First-principles data

FeI₂O₆ in P2₁ by PBE+U => formation enthalpy -1.04 eV per atom
Al6N2As3Sb in P3m1 by DFT-LDA => formation enthalpy -0.40 eV per atom
ReWSe₂Te₂ in P3m1 by PBE+D3(BJ) => formation enthalpy -0.11 eV per atom
CaTaNb2O6 in Amm2 by GGA-PBE (remark: doubtful: it includes the strain energy of another functional's geometry) => formation enthalpy -2.30 eV per atom
Hf₂ZrBa₃O₉ in P4/mmm by r²SCAN => formation enthalpy -3.72 eV per atom
AlTi₂C MAX phase in P6₃/mmc by PET-OMAD-S (machine-learned potential) => formation enthalpy -0.76 eV per atom
Ga4TeSe2S in P3m1 by PBE+D3(BJ) => formation enthalpy -0.51 eV per atom
AlCu₂Ni in Cmmm by rev-vdW-DF2 (remark: doubtful: it includes the strain energy of another functional's geometry) => formation enthalpy -0.17 eV per atom
GeSi2O6 in C2 by r²SCAN => formation enthalpy -2.59 eV per atom
RuMgAs₂ in R3m by rev-vdW-DF2 => formation enthalpy 0.11 eV per atom
Cu₂YPS₂ in I4/mmm by rSCAN (remark: doubtful: it includes the strain energy of another functional's geometry) => formation enthalpy -0.66 eV per atom
Ag₁₀LaNa in P6/mmm by GGA-PBEsol => formation enthalpy -0.07 eV per atom